First-principles data

r2SCAN+rVV10 predicts that the band of the torsion of OH bonded to Si (2 modes per cell) at the reacting site before the step O-H* + O-MoCl4* → (O)2MoCl3* + HCl (earlier: MoCl5 binds at O-H and loses Cl as HCl) on amorphous SiO2 surface with 4.1 OH groups per nm² (1.5 nm² per periodic cell) (remark: such values missed their lab check in r2SCAN+rVV10; one small patch, and a learned potential made the glass) has a lowest harmonic frequency in the band of 413 cm⁻¹ and a harmonic vibrational frequency of the band's highest mode of 436 cm⁻¹.
r2SCAN+rVV10 gives the band of the wag of SiH2 bonded to two Si (2 modes per cell) at the reacting site before the step H* + H* → H2(g) (with both atoms from the first of two neighbouring top atoms that aren't dimerised (SiH-H and SiH-H); each site atom also has an outer H) on H-covered Si(001)-2×1 (2.4 nm² cell) a lowest harmonic frequency in the band of 649 cm⁻¹ and a harmonic vibrational frequency of the band's highest mode of 662 cm⁻¹.
r2SCAN+rVV10 predicts that the band of the Al-O stretch of OH bonded to two Al (mixed with the bend of OH bonded to two Al; 2 modes per cell) at the reacting site after the step O-H* + O-MoF5* → (O)2MoF4* + HF (earlier: MoF6 binds at O-H and loses F as HF) on hydroxylated α-Al2O3(0001), with 15.3 bridging OH per nm² (1.4 nm² cell) (remark: such values missed their lab check in r2SCAN+rVV10; the product may have lower forms; less sure, as it couples to atoms that were held) has a lowest harmonic frequency in the band of 701 cm⁻¹ and a harmonic vibrational frequency of the band's highest mode of 713 cm⁻¹.
r2SCAN+rVV10 gives the band of the As-H stretch of AsH2 bonded to Ge (2 modes per cell) at the reacting site after the step AsH3(g) → AsH2* + H* (at two bonded surface atoms (bare Ge and bare Ge)) on Ge(110) covered with hydrogen except at the reacting site (1.4 nm² per periodic cell) (remark: the product may have lower forms) a lowest harmonic frequency in the band of 2158 cm⁻¹ and a harmonic vibrational frequency of the band's highest mode of 2193 cm⁻¹.
r2SCAN+rVV10 gives the band of the N-H stretch of hydrogen-bonded NH2 bonded to two Si (2 modes per cell) at the reacting site after the step N-MoF5* + N2H4 → N-MoF4(NHNH2)* + HF (earlier: MoF6 binds at N-H and loses F as HF; one surface proton had also moved) on β-Si3N4(0001) (NH2: 6.0 nm⁻², NH: 6.0 nm⁻²) (1.5 nm² per periodic cell) (remark: such values missed their lab check in r2SCAN+rVV10; the product may have lower forms) a lowest harmonic frequency in the band of 3103 cm⁻¹, a harmonic vibrational frequency of the band's highest mode of 3130 cm⁻¹, a ν̃_harm (E ⊥ surface) of 3109 cm⁻¹ and a harmonic frequency ω as probed by a surface-parallel IR field of 3115 cm⁻¹.